DFT results

Calculations on patronite VS4 (C2/c) with r2SCAN+rVV10 yield an enthalpy of formation of -0.66 eV/atom.
Calculations on Nb3Mn3ZnSi2 (P-6) with r2SCAN meta-GGA yield an enthalpy of formation of -0.42 eV/atom.
With r2SCAN+rVV10, we obtain for BiSc3Te6 (R3m) an enthalpy of formation of -1.10 eV/atom.
Calculations on Na12Mg2W3O17 (P-1, No. 2) with r2SCAN+rVV10 yield an enthalpy of formation of -2.26 eV/atom.
As measured, PbO2 (plattnerite, P42/mnm) has a formation enthalpy of -277.4 kJ/mol, or -0.9584 eV/atom (298.15 K). Calculations on fluorite-type PbO2 with r2SCAN meta-GGA yield an enthalpy of formation of -0.84 eV/atom.
Calculations on Cu4AuPO4 (P-1, No. 2) with r2SCAN+rVV10 yield an enthalpy of formation of -1.08 eV/atom.
Calculations on CuSi2O5 (Pmma) with r2SCAN+U yield an enthalpy of formation of -2.48 eV/atom.
In the lab, Be3N2 (Ia-3) shows a formation enthalpy of -134.5 kcal/mol (298 K). With r2SCAN meta-GGA, we obtain for Be3N2 (Ia-3d, No. 230) an enthalpy of formation of -0.46 eV/atom.
With r2SCAN+rVV10, we obtain for Au2Sn2O3 (P-1, No. 2) an enthalpy of formation of -1.22 eV/atom.
Calculations on LaCdAsO (P4/nmm, No. 129) with r2SCAN+rVV10 yield an enthalpy of formation of -2.04 eV/atom.
Calculations on NiSi3 (Cmce, No. 64) with r2SCAN meta-GGA yield an enthalpy of formation of -0.04 eV/atom.
Calculations on TiFeGe (P-62m, No. 189) with r2SCAN meta-GGA yield an enthalpy of formation of -0.50 eV/atom.